Calculated properties

HgZn2S3 in P63mc by DD-PBE0 => theoretical bandgap 1.78 eV
Mg2In3GaO8 in R-3m, -2.4% biaxial strain in the (11-20) plane by HSEsol+SOC => theoretical bandgap 3.65 eV
AgSc4AlSe8 in P-42m by CAM-B3LYP => theoretical bandgap 5.35 eV
YRh2NiB in P4/mmm, -1% uniaxial strain along [100] by HSE06 => theoretical bandgap 0.00 eV